Computed values

Crystal & Space group & Case & Theory & Remark & Result & expt. \\
\hline
C (carbon) & No. 166 & - & r2SCAN+rVV10 & - & calculated band-gap energy 0.0 eV & C (phase not stated): band gap = 5.48 eV (0 K, indirect) \\
ordered Ge$_{0.8}$Si$_{0.2}$(100) surface & No. 12 & hydrogen-terminated film, 11.4 Å thick & LDA & - & slab thickness between the outermost non-H nuclei 10.18 Å; d$_{min}$ (non-H atoms only) 2.370 Å & - \\
hcp Rh & P63/mmc & - & PBE & - & unit cell dimension a 2.724 Å; cell parameter along the c axis 4.385 Å; D$_{calc}$ 12.13 g cm⁻³; mean nearest-neighbour distance 2.698 Å; separation of the closest pair of atoms 2.698 Å & Rh (Fm-3m): density = 12.41 g/cm³ (at STP) \\
GeSb$_2$S$_2$Te$_2$ & No. 160 & 2D sheet, 2L & optB88-vdW & doubtful & work function Φ 3.9 eV & - \\
GaSe (gallium selenide) & - & neutral selenium vacancy (V$_\text{Se}$) in a sheet, -0.8% in-plane biaxial strain, 36-atom supercell, Ga-rich conditions & LDA & doubtful: it includes the strain energy of another functional's geometry & E$_f$ 1.7 eV & - \\
YNi$_2$Pt$_3$ & No. 65 & - & PET-OMat-S (machine-learned potential) & - & S-wave velocity of the polycrystalline material 2.223 km s⁻¹; elastic Debye temperature θ$_D$ 291.7 K & - \\
Au$_5$CuSn$_6$ & No. 12 & - & r2SCAN & - & calculated band-gap energy 0.0 eV & - \\
Y$_2$In$_2$AlGa$_3$O$_{12}$ & No. 146 & - & PBEsol & - & D$_{calc}$ 6.099 g cm⁻³; mean nearest-neighbour distance 2.018 Å; unit cell dimension a 5.331 Å; cell parameter along the c axis 27.73 Å; mean interatomic distance between gallium and its 6 nearest neighbouring atoms 2.036 Å; mean interatomic distance between aluminum and its 6 nearest neighbouring atoms 1.961 Å & - \\
β-H$_2$CdO$_2$ & - & neutral native oxygen interstitial (O$_\text{i}$), 45-atom supercell, -1.6% in-plane biaxial strain, (0001)-oriented in the ordered crystal's frame & PBE+D3(BJ) & - & maximum change in position of a host atom 1.093 Å & - \\
YScN$_2$ & No. 156 & manganese dopant on a scandium site (Mn$_\text{Sc}$) (site 3 of 3), on 1 of 9 sublattice sites & BLYP & doubtful: the moment doesn't fit the electron count, so bands are partly filled on this k-mesh & net spin magnetisation per cell 2.375 μ_B; highest spin magnetic moment among all atomic sites 2.501 μ_B & - \\
Co$_2$Cu(001) surface & No. 12 & 11.3 Å thick & LDA & - & work function Φ 4.7 eV & - \\
In$_2$GaAlO$_6$ & No. 8 & - & LAK & doubtful: it includes the strain energy of another functional's geometry & ΔH$_f$ -2.3 eV per atom & - \\